Simulation summary

rutile-type molybdenum dioxide, (001) surface plane, 4.0 Å slab / revPBE / density of states N(E) averaged over approximately E_F ± 0.2 eV 0.271 states/eV per atom
face-centered cubic zirconium, (111) surface plane, 5.1 Å slab / DFT-PBEsol / density of states N(E) averaged over approximately E_F ± 0.2 eV 1.913 states/eV per atom